amorphous gallium zinc oxide with an atomic Ga:Zn ratio of 2:1, non-defective by LAK ΔSCF on r2SCAN geometries (remark: such values missed their lab check; a learned potential made the glass) => Δ⟨BE(O 1s) − BE(Zn 2p)⟩ vs crystalline ZnO, max over 8 quenched samples 0.14 eV, 1-sigma scatter of the change in the average XPS binding energy difference O 1s − Zn 2p (8 quenched samples) 0.08 eV